{"compound": "tetragonal Pd2B", "space_group": "I4/mcm", "method": "mBEEF", "computed band gap [eV]": 0.00}
{"compound": "Fe8RuNi", "space_group": "P3m1", "method": "PET-OMat-S (machine-learned potential)", "energy of formation [eV per atom]": 0.10}
{"compound": "cubic Tl2CdZnF6", "space_group": "Fm-3m", "method": "r²SCAN", "remark": "doubtful", "hole mass (harmonic mean over directions) [m_e]": 1.506}
{"compound": "hexagonal Ag2Ge3", "space_group": "P6_3/mmc", "method": "PET-OMAD-S (machine-learned potential)", "volume [Å³ per atom]": 19.4}
{"compound": "tetragonal Rb2GeBr2I2", "space_group": "I4/mmm", "system": "-1% (001) biaxial strain", "method": "HSE", "computed band gap [eV]": 1.67}
{"compound": "HfScIr2", "space_group": "Fm-3m", "method": "HSE03", "remark": "doubtful: the cell is unstable against strain in DFT", "elastic constant C11 [GPa]": 65.39, "elastic constant C12 [GPa]": 266.5, "elastic constant C44 [GPa]": 88.59}
{"compound": "tetragonal MgScZr", "space_group": "I4mm", "method": "MACE-MPA-0 (machine-learned potential)", "elastic constant C44 [GPa]": 57.76, "Poisson's ratio (Hill average)": 0.256, "longitudinal speed of sound in a polycrystal [km/s]": 5.249, "transverse speed of sound in a polycrystal [km/s]": 3.005, "elastic Debye temperature [K]": 349.0}
{"compound": "hexagonal SrAuP", "space_group": "P6_3/mmc", "method": "GGA-PBEsol", "shear modulus (Hill average) [GPa]": 43.36, "Young's modulus (Hill average) [GPa]": 108.5, "elastic constant C11 [GPa]": 170.4, "elastic constant C12 [GPa]": 63.92, "elastic constant C13 [GPa]": 33.47, "elastic constant C33 [GPa]": 93.33}
{"compound": "Fe2Ni3Pd4", "space_group": "C2/m", "method": "optPBE-vdW", "computed band gap [eV]": 0.00}
{"compound": "tetragonal W2B", "space_group": "I4/mcm", "system": "at p = 6 GPa", "method": "HISS+SOC", "computed band gap [eV]": 0.00, "experimental value": "W2B (I4/mcm) at ambient pressure: band gap 0 eV (a metal, no gap)"}
{"compound": "monoclinic Cu2ZnSiSSe3", "space_group": "Cm", "system": "Cm-ordered, unlike-pair fraction 67%", "method": "evGW0@r2SCAN", "computed band gap [eV]": 1.52}
{"compound": "cubic Rb3CoH6", "space_group": "Fm-3m", "system": "+2.4% (111) biaxial strain", "method": "optB86b-vdW", "onset of strong absorption (10 per μm) [eV]": 3.777, "reflectance at 589 nm [%]": 12.29, "refractive index at 589 nm": 2.079, "extinction coefficient at 589 nm": 0.002, "refractive index at 193 nm": 1.329, "extinction coefficient at 193 nm": 0.791}
{"compound": "tetragonal NpAu2Sn2", "space_group": "I4/mmm", "method": "r²SCAN", "remark": "not the ground state", "volume [Å³ per atom]": 24.0}
{"compound": "trigonal NbSi2O6", "space_group": "P-31m", "system": "-0.75% strain applied along the [0001] axis", "method": "SCAN+rVV10", "computed band gap [eV]": 0.00}
{"compound": "cubic Si", "space_group": "Ia-3", "system": "+1.2% strain applied along the [001] axis", "method": "r²SCAN", "density [g/cm³]": 2.520, "mean distance to the nearest neighbour [Å]": 2.321, "shortest distance from Si to its first shell of neighbours [Å]": 2.321, "longest distance from Si to its first shell of neighbours [Å]": 2.408, "mean transverse strain [%]": -0.201, "experimental value": "Si (Si-III (gamma), cubic, Ia-3): density 2.559 g/cm³ (metastable, after pressure release)"}
{"compound": "Al7N3As3Sb", "space_group": "Imm2", "method": "r²SCAN", "density of states within about 0.4 eV of the Fermi level [states/eV per atom]": 0.109}